Simulation summary

Task: estimate the PBEsol ΔSCF on r2SCAN+rVV10 geometries result for a C atom (in C7H6O; bonded to H and 2 C; one of 5 alike) of reacted benzaldehyde (turned into C8H9O (with CH3 from the slab, on Si)) on TMS-functionalized α-cristobalite SiO$_2$(101) with 2.4 O-TMS and 2.4 OH per nm² (coverage 0.61 per nm²) (remark: not checked against measurements; one of several forms of this termination; other products may be lower).
Answer: core-level C 1s binding-energy shift (relative to C bonded to H and 2 C in gaseous benzaldehyde, 1.39 and 1.39 Å from its heavy neighbours) -1.69 eV